When MgGa2SiAs4 in I-42m (start: r²SCAN, carriers: electrons) is calculated with G0W0@r2SCAN, with spin-orbit coupling where it matters, averaged at 300 K, over all directions, the mean G₀W₀ electron effective mass is 0.15 m_e.